DFT results

| crystal | space group | functional | remark | reaction energy for release of solid selenium [eV per Se atom] |
|---|---|---|---|---|
| rhombohedral YInSe2 | R-3m | r2SCAN+rVV10 | the crystal is unstable | 1.04 |
| orthorhombic MgAl2Se4 | Pnma | r2SCAN | the crystal is unstable | 1.70 |
| tetragonal ordered In0.5Al0.5Se | I4/mcm | r2SCAN+rVV10 | the crystal is unstable | 1.57 |
| tetragonal InSe | I4/mcm | r2SCAN+rVV10 | the crystal is unstable | 1.13 |
| monoclinic ordered In0.5Ga0.5Se | Pm | r2SCAN+rVV10 | the crystal is unstable | 1.25 |